Simulation summary

silicon at the Σ5 (310)[001] symmetric tilt grain boundary in fcc aluminum, substitutional at an Al site 1.3 Å from the GB plane, one solute per 1.01 nm² by r²SCAN (remark: this method missed its lab check) → segregation energy from a substitutional site in bulk Al (negative if bound) -0.29 eV